Calculated properties

Q: What does PET-OMat-S (machine-learned potential) give for Cu2GeSeTe2 (Imm2, no. 44)?
A: The frequency of the lowest Γ-point optical mode (negative values denote imaginary frequencies) is 47.89 cm⁻¹.